compound & case & method & remark & result \\
\hline
clean tungsten (110) surface & ordered monolayer of the carboxylic acid C11H5F17O2 (R-COOH → RCOO* + ½ H2, R = 1H,1H,2H,2H-perfluorodecyl) & rev-vdW-DF2 & not checked against measurements; a small difference, which magnifies errors; at one density or more, a carboxylate has bent over, and binds through its carbon too & incremental reaction energy per added molecule (2.83 → 3.54 nm⁻², negative if exothermic) -3.1 eV \\
amorphous SiO$_2$ with 4.1 OH/nm² & inhibitor layer of acetylacetone (enol) (bound by Hacac → C5H7O2* + H*, opening a bond of the surface), 1.45 nm² cell & r2SCAN+rVV10 & this method missed its lab check on layers' densities and losses; one more molecule would fit; one patch of a glass that a learned potential made; the slab has a lower form; this layer may not form & ΔE per molecule added, θ = 0 → 0.7 nm⁻² -1.19 eV; ΔE per molecule added, θ = 0.7 → 1.4 nm⁻² -0.37 eV \\
amorphous Si$_3$N$_4$ with 4.3×10¹⁴ cm⁻² NH$_2$ and 4.3×10¹⁴ cm⁻² NH & inhibitor layer of iodoethane (bound by EtI + H* → C2H5* + HI), 1.16 nm² cell & rev-vdW-DF2//r2SCAN+rVV10 & r2SCAN+rVV10 missed its lab check on layers' densities and losses; one patch of a glass that a learned potential made; the slab has a lower form; this layer may not form & ΔE per molecule added, θ = 0 → 0.9 nm⁻² 0.14 eV; ΔE per molecule added, θ = 0.9 → 1.7 nm⁻² 0.19 eV; ΔE per molecule added, θ = 1.7 → 2.6 nm⁻² 0.22 eV; ΔE per molecule added, θ = 2.6 → 3.4 nm⁻² 0.18 eV; ΔE per molecule added, θ = 3.4 → 4.3 nm⁻² 0.11 eV \\
clean TiN(100) & inhibitor layer of imidazole (bound by imidazole → C3H3N2* + ½ H2), 1.78 nm² cell & optB88-vdW//r2SCAN+rVV10 & r2SCAN+rVV10 missed its lab check on layers' densities and losses & ΔE per molecule added, θ = 3.9 → 4.5 nm⁻² -0.20 eV \\
amorphous Al$_2$O$_3$ with 7.2 OH/nm² & inhibitor layer of dichlorodimethylsilane (bound by SiMe2Cl2 + H* → SiC2H6Cl* + HCl), 1.11 nm² cell & ωB97M-V//r2SCAN+rVV10 & r2SCAN+rVV10 missed its lab check on layers' densities and losses; one patch of a glass that a learned potential made; the slab has a lower form & ΔE per molecule added, θ = 0 → 0.9 nm⁻² -0.78 eV; ΔE per molecule added, θ = 0.9 → 1.8 nm⁻² -0.86 eV; ΔE per molecule added, θ = 1.8 → 2.7 nm⁻² -0.48 eV; ΔE per molecule added, θ = 2.7 → 3.6 nm⁻² -0.08 eV; ΔE per molecule added, θ = 3.6 → 4.5 nm⁻² 2.03 eV \\
clean copper (111) surface & ordered monolayer of the thiol C4H10S (R-SH → RS* + ½ H2, R = butyl) & rev-vdW-DF2 & not checked against measurements; without the metal adatoms that real thiolates bind; a small difference, which magnifies errors & incremental reaction energy per added molecule (3.64 → 4.55 nm⁻², negative if exothermic) -1.3 eV; incremental reaction energy per added molecule (4.55 → 5.21 nm⁻², negative if exothermic) -1.3 eV \\
pristine (101) face of TiO$_2$ in the anatase structure & ordered monolayer of the phosphonic acid C2H7O3P (R-PO(OH)2 → RPO3H* + H*, R = ethyl, H* on a surface anion) & rev-vdW-DF2 & not checked against measurements; a small difference, which magnifies errors; at one density or more, protons moved, so the layer isn't quite the equation's product & incremental reaction energy per added molecule (3.45 → 5.17 nm⁻², negative if exothermic) -1.3 eV \\
clean silver (111) surface & ordered monolayer of the thiol C12H26S (R-SH → RS* + ½ H2, R = dodecyl) & optB88-vdW on rev-vdW-DF2 geometries & not checked against measurements; without the metal adatoms that real thiolates bind; a small difference, which magnifies errors & incremental reaction energy per added molecule (3.97 → 4.63 nm⁻², negative if exothermic) -2.2 eV; incremental reaction energy per added molecule (4.63 → 5.56 nm⁻², negative if exothermic) -1.9 eV \\
Si(111) with every atop Si site capped by one H atom & ordered monolayer of the alkene C20H40 (Si-H* + R-CH=CH2 → Si-CH2CH2R*, R = octadecyl) & rev-vdW-DF2 & not checked against measurements; a small difference, which magnifies errors & incremental reaction energy per added molecule (3.13 → 3.91 nm⁻², negative if exothermic) -3.2 eV; incremental reaction energy per added molecule (3.91 → 5.21 nm⁻², negative if exothermic) 0.7 eV \\
bare Mo(110) & inhibitor layer of benzotriazole (bound by benzotriazole → C6H5N3*), 1.54 nm² cell & optB88-vdW//r2SCAN+rVV10 & r2SCAN+rVV10 missed its lab check on layers' densities and losses; sensitive to the site & ΔE per molecule added, θ = 0 → 0.7 nm⁻² -5.56 eV; ΔE per molecule added, θ = 0.7 → 1.3 nm⁻² -5.36 eV; ΔE per molecule added, θ = 1.3 → 2 nm⁻² -5.20 eV; ΔE per molecule added, θ = 2 → 2.6 nm⁻² -2.45 eV \\
pristine Ru(0001) & inhibitor layer of methanethiol (bound by MeSH → CH3S* + ½ H2), 1.57 nm² cell & r2SCAN+rVV10 & this method missed its lab check on layers' densities and losses & ΔE per molecule added, θ = 0 → 0.6 nm⁻² -2.59 eV; ΔE per molecule added, θ = 0.6 → 1.3 nm⁻² -2.50 eV; ΔE per molecule added, θ = 1.3 → 2.5 nm⁻² -2.39 eV; ΔE per molecule added, θ = 2.5 → 3.2 nm⁻² -2.23 eV; ΔE per molecule added, θ = 3.2 → 4.4 nm⁻² -2.18 eV; ΔE per molecule added, θ = 4.4 → 5.1 nm⁻² -1.67 eV \\
clean monoclinic HfO$_2$(001) & ordered monolayer of the amine C12H27N (R-NH2 → RNH2*, R = dodecyl) & r2SCAN+rVV10 on rev-vdW-DF2 geometries & not checked against measurements; a small difference, which magnifies errors; at one density or more, includes a rearrangement of the surface & incremental reaction energy per added molecule (2.53 → 3.79 nm⁻², negative if exothermic) -2.5 eV \\
clean monoclinic ZrO$_2$($\bar{1}$11) & ordered monolayer of the phosphonic acid C11H25O3P (R-PO(OH)2 → RPO3H* + H*, R = undecyl, H* on a surface anion) & optB88-vdW on rev-vdW-DF2 geometries & not checked against measurements; a small difference, which magnifies errors; at one density or more, a proton has passed between the heads, so the equation gives their average form; at one density or more, protons moved, so the layer isn't quite the equation's product & incremental reaction energy per added molecule (2.25 → 4.51 nm⁻², negative if exothermic) -3.1 eV \\
4H-SiC(0001), with one OH on each top Si atom & ordered monolayer of the aminosilane C22H49NSi (O-H* + R-SiMe2(NMe2) → O-SiMe2R* + HNMe2, R = octadecyl) & rev-vdW-DF2 & not checked against measurements; on the hexagonally stacked one of this polytype's two terraces; a small difference, which magnifies errors & incremental reaction energy per added molecule (2.04 → 2.44 nm⁻², negative if exothermic) -0.6 eV; incremental reaction energy per added molecule (2.44 → 3.05 nm⁻², negative if exothermic) -1.2 eV \\
amorphous RuO$_2$ film on Ru(0001) bearing 3.8 OH/nm² (model of the native oxide on Ru) & inhibitor layer of acetylacetone (enol) (bound by Hacac + OH* → C5H7O2* + H2O), 1.57 nm² cell & r2SCAN+rVV10 & this method missed its lab check on layers' densities and losses; one patch of a glass that a learned potential made; sensitive to the site & ΔE per molecule added, θ = 0 → 0.6 nm⁻² -1.01 eV; ΔE per molecule added, θ = 0.6 → 1.3 nm⁻² -0.51 eV; ΔE per molecule added, θ = 1.3 → 1.9 nm⁻² -0.54 eV; ΔE per molecule added, θ = 1.9 → 2.5 nm⁻² 0.10 eV; ΔE per molecule added, θ = 2.5 → 3.2 nm⁻² 0.55 eV \\
clean cobalt (0001) surface & ordered monolayer of the carboxylic acid C7H6O2 (R-COOH → RCOO* + ½ H2, R = phenyl) & optB88-vdW on rev-vdW-DF2 geometries & not checked against measurements; a small difference, which magnifies errors & incremental reaction energy per added molecule (3.17 → 3.81 nm⁻², negative if exothermic) -2.1 eV; incremental reaction energy per added molecule (3.81 → 4.76 nm⁻², negative if exothermic) -2.2 eV \\